DFT results

At the r²SCAN level, the V_Al–Br complex in NiAl (nickel monoaluminide) (Pm3̄m) (Br next to 8 Ni and 6 Al) shows a smallest ħω of the three localized Br modes in a rigid host lattice of 12 meV, an intermediate ħω of the three localized Br modes in a rigid host lattice of 12 meV and a vibrational quantum hν of Br in a rigid host (stiffest of three modes) of 12 meV.
According to r²SCAN, the V_Al–Br complex in CuAl₂ (copper dialuminide) (I4/mcm) (Br next to 6 Al and 4 Cu) has a smallest ħω of the three localized Br modes in a rigid host lattice of 13 meV, an intermediate ħω of the three localized Br modes in a rigid host lattice of 16 meV and a vibrational quantum hν of Br in a rigid host (stiffest of three modes) of 17 meV.
According to r²SCAN, the V_Si–Br complex in TiSi₂ (titanium disilicide) (Fddd) (Br next to 5 Ti and 9 Si) has a smallest ħω of the three localized Br modes in a rigid host lattice of 22 meV, an intermediate ħω of the three localized Br modes in a rigid host lattice of 23 meV and a vibrational quantum hν of Br in a rigid host (stiffest of three modes) of 25 meV.
At the r²SCAN level, Br trapped at a vacancy in Mo (Im-3m) (Br next to 14 Mo) shows a smallest ħω of the three localized Br modes in a rigid host lattice of 11 meV, an intermediate ħω of the three localized Br modes in a rigid host lattice of 11 meV and a vibrational quantum hν of Br in a rigid host (stiffest of three modes) of 11 meV.